r2SCAN with semicore states predicts that a Ga atom (bonded to 4 O at 1.84 to 1.94 Å) in non-crystalline InGaZnO4 formed by cooling at 270 kelvin per picosecond (defect-free, melt-quenched sample 2) (remark: such values missed their lab check; a learned potential made the glass; the sign means little, as η is near 1) has a quadrupole coupling C_Q of ⁷¹Ga of 31.2 MHz.